DFT results

crystal, space group, method, result
MgHfZr2N4, P2/m, HSE06, calculated VBM–CBM gap 0.0 eV
Li5NiCl8, Cmmm, r²SCAN+U, magnetisation μ0M 0.044 T